Calculated properties

* CuInTeS (#1): DFT-HSE06 formation enthalpy -0.47 eV per atom
* BaFeCoP₂ (#119), neutral antisite iron on the cobalt sublattice, 25-atom supercell: vdW-DF-cx DOS within ~0.4 eV of EF 0.520 states/eV per atom
* Hf₂Ti₂S₅Se₃ (#6), neutral sulfur vacancy defect (site 4 of 5), 24-atom supercell: rVV10 DOS within ~0.4 eV of EF 0.520 states/eV per atom
* CaMgGa₂(110) slab (#225), t_film = 9.8 Å: DFT (LDA) (remark: doubtful: it includes the strain energy of another functional's geometry) surface energy γ 0.99 J/m²